{"formula": "H/Si(110) (H-capped everywhere but the reacting site)", "case": "band of the Si-Si stretch of SiH3 bonded to Si (mixed with the Ge-Si stretch of SiH2 bonded to Ge and Si; one mode per cell) at the reacting site after the step Si2H6(g) → Si2H5* + H* (at two bonded surface atoms (bare Ge and bare Ge)), 1.3 nm² cell", "xc": "PBEsol", "remark": "the product may have lower forms", "d_avg of the bonds involved in the stretching mode [Å]": 2.340}
{"formula": "amorphous SiO2 with 4.1 OH per nm²", "case": "band of the Si-O stretch of O bonded to Hf and Si (one mode per cell) at the reacting site before the step O-H* + O-Hf(NEtMe)3* → (O)2Hf(NEtMe)2* + HNEtMe (earlier: Hf(NEtMe)4 binds at O-H and loses NEtMe as HNEtMe), 1.5 nm² cell", "xc": "rev-vdW-DF2", "remark": "one small patch, and a learned potential made the glass", "d_avg of the bonds involved in the stretching mode [Å]": 1.626}